1. ZrIrAs in P4/nmm, tetragonal: HISS V/N 19.6 A^3/atom
2. SrScAlSe₄ in P4/nbm, tetragonal: r2SCAN V/N 28.8 A^3/atom
3. MgZnSSe in Pm, monoclinic, (001) in-plane biaxial strain of +1.6%, no out-of-plane cell relaxation: PBEsol lowest ω_opt(Γ) (< 0 if imaginary) 63.69 cm⁻¹, orientationally averaged electronic relative permittivity εr,∞ 5.516, isotropically averaged refractive index n(λ → ∞) 2.349
4. tristrontium aluminate in I4/mmm, tetragonal, -2.4% isotropic strain within the (100) plane: LDA hole effective mass (harmonic mean over directions) 1.058 m_e
5. SrFeCr₂O₈ in P-3m1, trigonal, +2% strain along [11-20], no Poisson relaxation: r2SCAN N(E) within ~0.4 eV of EF 0.248 states/eV per atom, spin polarisation near the Fermi level -99.46 %, largest on-site spin moment 3.790 μB, E_strain 2.444 meV/atom, stress along the uniaxial loading direction (positive for tension) 2.716 GPa
6. In₄GaN₂As₃ in Cm, monoclinic: PET-OMAD-S (machine-learned potential) lowest ω_opt(Γ) (< 0 if imaginary) 35.85 cm⁻¹
7. CrOF2 in C2/c: AM05 net spin moment 0.50 μB/atom
8. SnSi5Ge6 in C222: HSE06 (remark: doubtful: it includes the strain energy of another functional's geometry) ΔHf 0.05 eV atom⁻¹
9. Na₂ZnSnSe₄ in I-42m, tetragonal, P = 1 GPa: PBEsol (remark: doubtful: two programs disagree under PBEsol) average electron effective mass 0.39 m_e
10. zinc titanium nitride in P3m1, trigonal: PBEsol Debye temperature from elastic constants 493.8 K
11. Pt₅Cu in Cmmm, orthorhombic: PBEsol ΔHf -0.08 eV atom⁻¹
12. Li₂MgSnS₄ in I-4, tetragonal: PET-MAD-S 1.6 (machine-learned potential) V/N 22.3 A^3/atom
13. C11b NbSi2 in I4/mmm, +2.25% shear strain between [100] and [001]: CHGNet 0.3.0 (machine-learned potential) E_strain -3.019 meV/atom, shear stress component -0.842 GPa
14. SrGe₂Sb₂ in R-3m, rhombohedral, in the SrSn₂Sb₂ lattice: r2SCAN mean NN distance 2.996 Å, Ge-site bond length averaged over the 6 nearest neighbours 3.188 Å
15. Mn5Rh in Amm2: SevenNet-0 (machine-learned potential) ΔHf -0.03 eV atom⁻¹
16. Ru₃Ir₂NiAl₂ in P4/mmm, tetragonal: WC theoretical band gap Eg 0.00 eV
17. Na2InNiF8 in P2/m: rev-vdW-DF2 largest on-site spin moment 0.792 μB
18. Hf2Ir2Co2InPb in P-4m2: PET-OMat-S (machine-learned potential) compression modulus 137 GPa
19. Ni₆Ga₂Cd in C2/m, monoclinic: r2SCAN+rVV10 N(E) within ~0.2 eV of EF 0.879 states/eV per atom
20. ScAuLiAl in F-43m: BLYP V/N 17.3 A^3/atom
21. GeC in P-6m2: GAM N(E) within ~0.2 eV of EF 0.347 states/eV per atom, average Fermi velocity 10.14 10⁵ m/s, relative total energy (R3m phase taken as zero) 1292 meV/atom
22. Be₂C₃ in Pnnm, orthorhombic: MACE-MPA-0 (machine-learned potential) (remark: doubtful: it relaxed to a cell whose proportions differ from the given one's by over 8%) V/N 8.2 A^3/atom
23. MoSi₃C₄ in Fmm2, orthorhombic, Aem2-ordered: RPA@PBEsol (remark: doubtful: it includes the strain energy of another functional's geometry) energy relative to the ordered Pmm2 structure 85.92 meV/atom
24. Nb2Se5 in Pmmn: optB88-vdW theoretical min. direct gap 0.501 eV
25. GeIn₄STe₆ in P-3m1, trigonal: r2SCAN+rVV10 N(E) within ~0.4 eV of EF 0.253 states/eV per atom
26. Ni₂Al₃ in I4/mmm, tetragonal: SCAN+rVV10 N(E) within ~0.2 eV of EF 0.235 states/eV per atom
27. GdNi₄In in F-43m, cubic: PBEsol+SOC N(E) within ~0.2 eV of EF 0.678 states/eV per atom, largest on-site spin moment 6.737 μB, maximum absolute local orbital moment 0.035 μB
28. Ba₂TlNbO₆ in R-3, rhombohedral, +0.8% [0001] uniaxial strain: MACE-MPA-0 (machine-learned potential) E_strain 0.413 meV/atom, stress along the uniaxial loading direction (positive for tension) 1.053 GPa
29. U₂N₂S in P-3m1, trigonal: r2SCAN N(E) within ~0.2 eV of EF 0.878 states/eV per atom, spin polarisation near the Fermi level 99.98 %, largest on-site spin moment 1.583 μB; vs experimental value: ordered moment 1.3 μB (for U, 4.2 K)
30. AuCu in Pm-3m, cubic, +1.2% isotropic strain within the (001) plane: EAM (force field) E_strain -0.102 meV/atom, average in-plane stress (tensile positive) -0.277 GPa
31. TiInBr₆ in R-3, rhombohedral: r2SCAN N(E) within ~0.2 eV of EF 0.345 states/eV per atom
32. tetragonal barium tungstate, -2.4% [001] uniaxial strain: evGW0@r2SCAN theoretical band gap Eg 7.53 eV